## monoclinic Bi1 Ge1 Sb1 Te4 (space group #3), (001) plane strained biaxially by +2.4%
DFT (LDA) results
elastic strain energy: 5.536 meV atom⁻¹
mean in-plane stress σ_∥ (positive = tensile): 1.119 GPa

## trigonal ordered ZnS0.875Se0.125 (space group #156), (0001) plane strained biaxially by +1.5%
MACE-MPA-0 (machine-learned potential) results
elastic strain energy: 4.000 meV atom⁻¹
mean in-plane stress σ_∥ (positive = tensile): 2.017 GPa

## tetragonal Br1 Hg1 (space group #139), uniaxially strained by +0.8% along [100]
rev-vdW-DF2 results
elastic strain energy: 0.019 meV atom⁻¹
uniaxial stress σ (positive in tension): 0.028 GPa

## tetragonal Ge1 Mo1 Si1 (space group #107), (001) plane strained biaxially by +2%
DFT (PBEsol) results
elastic strain energy: 14.55 meV atom⁻¹
mean in-plane stress σ_∥ (positive = tensile): 7.958 GPa

## tetragonal Ca2 O8 Te1 W1 (space group #82), (100) plane strained biaxially by -3%
MACE-MPA-0 (machine-learned potential) results
elastic strain energy: 1.181 meV atom⁻¹
mean in-plane stress σ_∥ (positive = tensile): 1.291 GPa

## tetragonal ordered Sn0.1Si0.4Ge0.5 (space group #119), uniaxially strained by -1% along [110]
DFT (LDA) results
elastic strain energy: 0.729 meV atom⁻¹
uniaxial stress σ (positive in tension): -1.065 GPa

## cubic Cd1 Li3 (space group #225), uniaxially strained by -0.75% along [111]
DFT (LDA) results
elastic strain energy: 0.141 meV atom⁻¹
uniaxial stress σ (positive in tension): -0.441 GPa

## orthorhombic ordered Co2Hf0.5Zr0.5Si2 (space group #65), uniaxially strained by +3% along [010]
MACE-MPA-0 (machine-learned potential) results
elastic strain energy: 6.521 meV atom⁻¹
uniaxial stress σ (positive in tension): 5.174 GPa

## hexagonal Hg (space group #191), uniaxially strained by +1.6% along [0001]
DFT (PBE) results
elastic strain energy: 0.463 meV atom⁻¹
uniaxial stress σ (positive in tension): 0.308 GPa

## rhombohedral Ge1 S1 (space group #160), +2% uniaxial deformation along [0001], cell otherwise fixed
DFT (PBEsol) results
elastic strain energy: 1.111 meV atom⁻¹
uniaxial stress σ (positive in tension): 1.101 GPa

## hexagonal C1 Ca1 Na4 S1 (space group #187), shear strain of +3% between the [11-20] and [0001] directions
CHGNet 0.3.0 (machine-learned potential) results
remark: doubtful: it relaxed to a cell whose proportions differ from the given one's by over 8%
elastic strain energy: 0.876 meV atom⁻¹
tangential stress: 0.377 GPa

## 4H-Ge, (0001) plane strained biaxially by +1%
Tersoff (force field) results
elastic strain energy: 2.551 meV atom⁻¹
mean in-plane stress σ_∥ (positive = tensile): 1.776 GPa

## MgSiAs2 (space group R-3m), +2% biaxial strain in the (0001) plane
MACE-MPA-0 (machine-learned potential) results
elastic strain energy: 6.108 meV atom⁻¹
mean in-plane stress σ_∥ (positive = tensile): 2.486 GPa

## corundum-type Cr2O3, (0001) plane strained biaxially by +1%
PET-OMat-S (machine-learned potential) results
elastic strain energy: 2.279 meV atom⁻¹
mean in-plane stress σ_∥ (positive = tensile): 3.529 GPa

## W2Re (space group Fmmm), +2% biaxial strain in the (001) plane, other dimensions held
EAM (force field) results
elastic strain energy: 30.99 meV atom⁻¹
mean in-plane stress σ_∥ (positive = tensile): 14.84 GPa

## orthorhombic Si4 Ta1 Ti3 (space group #47), (100) biaxial strain, ε_∥ = +2.4%, ε_⊥ = 0
MACE-MPA-0 (machine-learned potential) results
elastic strain energy: 16.17 meV atom⁻¹
mean in-plane stress σ_∥ (positive = tensile): 6.904 GPa

## trigonal Mo1 Nb1 S1 Se3 (space group #156), (0001) plane strained biaxially by -3%
DFT (LDA) results
remark: doubtful: it includes the strain energy of another functional's geometry
elastic strain energy: 10.16 meV atom⁻¹

## hexagonal In1 Mo3 Te3 (space group #176), (11-20) plane strained biaxially by -0.5%
PET-OMat-S (machine-learned potential) results
elastic strain energy: 0.368 meV atom⁻¹
mean in-plane stress σ_∥ (positive = tensile): -0.469 GPa

## dyscrasite (Ag3Sb) (space group #25), uniaxially strained by +2% along [001]
DFT (PBEsol) results
remark: doubtful
elastic strain energy: 1.208 meV atom⁻¹

## rhombohedral I2 Mg1 (space group #166), (0001) biaxial strain, ε_∥ = +3%, ε_⊥ = 0
r2SCAN+rVV10 results
elastic strain energy: 11.40 meV atom⁻¹
mean in-plane stress σ_∥ (positive = tensile): 1.682 GPa

## HfVMn (space group Imma), -2% uniaxial strain along [001]
PET-OMat-S (machine-learned potential) results
elastic strain energy: 2.255 meV atom⁻¹
uniaxial stress σ (positive in tension): -2.339 GPa

## Fe3Ni4Hg (space group Pmmm), +1.6% biaxial strain in the (001) plane
PET-OMat-S (machine-learned potential) results
elastic strain energy: 3.138 meV atom⁻¹
mean in-plane stress σ_∥ (positive = tensile): 2.457 GPa

## rhombohedral In1 Sb1 Se1 Te2 (space group #160), (0001) plane strained biaxially by -4.5%
PBE+D3(BJ) results
elastic strain energy: 30.35 meV atom⁻¹
mean in-plane stress σ_∥ (positive = tensile): -3.942 GPa

## W2SeTe3, sheet, +1.5% uniaxial strain in its plane, at right angles to a shortest lattice vector
DFT (PBE) results
elastic strain energy: 2.074 meV atom⁻¹
2D uniaxial stress σ (positive in tension): 1.329 N/m

## matlockite-type CaFCl, (100) biaxial strain, ε_∥ = +3.6%, ε_⊥ = 0
DFT (PBE) results
elastic strain energy: 13.05 meV atom⁻¹
mean in-plane stress σ_∥ (positive = tensile): 2.955 GPa

## chalcopyrite CdSiAs2, (001) plane strained biaxially by +4.5%
WC results
elastic strain energy: 21.88 meV atom⁻¹
mean in-plane stress σ_∥ (positive = tensile): 3.105 GPa

## trigonal Au1 Cu1 Sn2 (space group #156), (0001) plane strained biaxially by -2.4%
optB88-vdW results
remark: doubtful
elastic strain energy: 10.98 meV atom⁻¹

## orthorhombic Ge2 Pt1 (space group #58), shear strain of +4.5% between the [010] and [100] directions
PET-OMat-S (machine-learned potential) results
elastic strain energy: 7.571 meV atom⁻¹
tangential stress: 2.855 GPa

## La2TiO5 (space group Pnma), +0.8% uniaxial strain along [100]
DFT (r2SCAN) results
elastic strain energy: 0.303 meV atom⁻¹
uniaxial stress σ (positive in tension): 0.933 GPa

## Se4 Sn1 Ti1, isolated sheet, under an in-plane biaxial strain of +2.4%
PET-OMat-S (machine-learned potential) results
elastic strain energy: 9.300 meV atom⁻¹
mean normal membrane stress (tension positive): 1.445 N/m

## monoclinic ordered GeS0.2Te0.8 (space group #8), (001) plane strained biaxially by -1.2%
PET-OMAD-S (machine-learned potential) results
elastic strain energy: 1.367 meV atom⁻¹
mean in-plane stress σ_∥ (positive = tensile): -0.721 GPa

## trigonal Pb1 S1 Se2 Sn2 (space group #164), (11-20) plane strained biaxially by -3.6%
optB86b-vdW results
elastic strain energy: 23.96 meV atom⁻¹
mean in-plane stress σ_∥ (positive = tensile): -4.107 GPa